Calculated properties

Au₃Cu₄NiSn₄ (Amm2) | SevenNet-l3i5 (machine-learned potential) | softest optical mode frequency at q = 0 (negative if unstable): 23.04 cm-1
CuAl₂ (copper dialuminide) (Fm3̄m), fixed PtAl₂ cell | PET-MAD-S 1.6 (machine-learned potential) | softest optical mode frequency at q = 0 (negative if unstable): 223.2 cm-1